{"formula": "AgPtO3", "sg": "Cmcm", "xc": "r2SCANh", "remark": "the magnetic order is undecided", "largest atomic magnetic moment [μ_B]": 0.24, "saturation magnetic polarisation J_s [T]": 0.20, "magnetic energy difference ΔE = E_other − E_FM (lowest-energy other order) [meV per magnetic atom]": 9}
{"formula": "AgGa7Se8", "sg": "P-3m1", "xc": "r2SCAN+rVV10", "mass density [g/cm3]": 5.14, "decomposition energy (negative if stable) [meV per atom]": 109, "E_coh per atom [eV per atom]": 3.41, "DOS(E_F) [per eV per atom]": 0.12}
{"formula": "(100)-oriented tetragonal BaAu₂O₂ surface", "sg": "I4₁/amd, no. 141", "xc": "r2SCAN+rVV10", "surface energy [J m-2]": 0.82}
{"formula": "RbNbSeS", "sg": "P63mc", "case": "(10-10) surface", "xc": "r2SCAN+rVV10", "surface energy [J m-2]": 0.94}
{"formula": "(0001)-oriented hexagonal Mg₂IrGa surface", "sg": "P6₃/mmc, no. 194", "xc": "r2SCAN+rVV10", "workfunction [eV]": 3.16}
{"formula": "Nb2PSe2", "sg": "R3m", "case": "(0001) surface", "xc": "DFT-r2SCAN", "surface energy [J m-2]": 0.05}
{"formula": "SrAl2ThO6", "sg": "Cmcm", "xc": "DFT-r2SCAN", "mass density [g/cm3]": 7.24, "decomposition energy (negative if stable) [meV per atom]": 33, "E_coh per atom [eV per atom]": 6.75}
{"formula": "Li4Ca3Si2N6", "sg": "C2/m", "xc": "an estimate of Ce³⁺'s light (r2SCAN+U ΔSCF and a learned potential's force constants, scaled to measurement)", "est. Ce(III) 5d-to-4f transition energy in emission [eV]": 2.09}